Task: estimate the r2SCAN+rVV10 shifted to the HSE06 gap result for rhombohedral NaTlPb$_{2}$Br$_{6}$ (R3, no. 146).
Answer: long-wavelength index of refraction 2.10, ε$_{inf}$ 4.39, n(589 nm) 2.21, static electronic birefringence 0.021, Δn(589 nm) 0.022 and Abbe's number 13

Task: estimate the r²SCAN result for BaZn3(CO3)4 (R32).
Answer: formation enthalpy -1.74 eV atom⁻¹

Task: estimate the r2SCAN+rVV10 result for rhombohedral K$_{3}$MgIn$_{3}$Br$_{8}$ (R-3m, no. 166).
Answer: electron effective mass in the ab plane 1.2 m_e and electron effective mass along c 0.76 m_e

Task: estimate the r2SCAN+rVV10 result for triclinic C$_{7}$H$_{14}$O$_{2}$Cl$_{2}$ (P1, no. 1).
Answer: elastic stiffness C44 13.6 GPa, elastic stiffness C55 5.8 GPa, elastic stiffness C66 2.5 GPa, elastic stiffness C14 4.1 GPa, elastic stiffness C15 0.8 GPa and elastic stiffness C16 -1.2 GPa

Task: estimate the r²SCAN result for delafossite AgRhO2 (R-3m).
Answer: bulk modulus B$_{0}$ 164 GPa

Q: What does r²SCAN give for tetragonal Zr$_{2}$CoAu (P4/mmm, no. 123)?
A: The position of the reflectivity dip is 450 nm and the reflectance at the dip is 40 %.

Q: What does r²SCAN give for orthorhombic Sc$_{2}$GaSb (Cmcm, no. 63)?
A: The elastic stiffness C44 is 32.5 GPa, the elastic stiffness C55 is 76.4 GPa and the elastic stiffness C66 is 28.8 GPa.

Q: What does r²SCAN give for 4H-AlN?
A: The elastic stiffness C11 is 405 GPa, the elastic stiffness C12 is 144 GPa, the elastic stiffness C13 is 90.6 GPa, the elastic stiffness C33 is 434 GPa and the elastic stiffness C44 is 118 GPa.